transition-state theory on rev-vdW-DF2//r2SCAN+rVV10 gives the reaction MoCl5 → MoCl4* + Cl* at a full inhibitor layer of aniline (bound by aniline + OH* → C6H6N* + H2O; 2.7 per nm²), less one molecule per cell, on amorphous TiO$_2$ surface with an OH density of 4.1 nm⁻² (10 Pa gas pressure, 1.46 nm² cell) (remark: not checked against measurements; one patch of a glass that a learned potential made; the product can fall back, so it assumes a further step that takes 1 s; with estimated vibrations) a log10(r$_{net}$ / s⁻¹) per site at 250 °C, competing reactions neglected of -4.3, a log10(r$_{net}$ / s⁻¹) per site at 400 °C, competing reactions neglected of -6.4 and a log10(r$_{net}$ / s⁻¹) per site at 550 °C, competing reactions neglected of -7.8.